{"compound": "hexagonal La2O3", "space_group": "P-3m1", "method": "DFT (LDA)", "ε∞ (isotropic average)": 4.786, "directionally averaged long-wavelength refractive index": 2.188, "birefringence (ne − no)": -0.025, "observed": "electronic permittivity 4 (refractive index squared), refractive index 2.03 (at 589 nm, only one index listed)"}
{"compound": "orthorhombic BaSrRu2O6", "space_group": "Imm2", "system": "under biaxial strain of +0.8% in the (001) plane", "method": "DFT (PBE)", "volume per atom [Å³ per atom]": 13.0}
{"compound": "L21 VFe2Si", "method": "DFT (PBEsol)", "bulk elastic modulus [GPa]": 270}
{"compound": "AlGa3SbP3", "space_group": "R3m", "method": "DFT (PBEsol)", "harmonic average of the effective mass of holes over crystal directions [m_e]": 0.178, "Voigt–Reuss–Hill shear modulus [GPa]": 43.67, "polycrystalline Young's modulus (Hill) [GPa]": 109.5, "stiffness matrix element C11 [GPa]": 140.5, "stiffness matrix element C12 [GPa]": 46.56}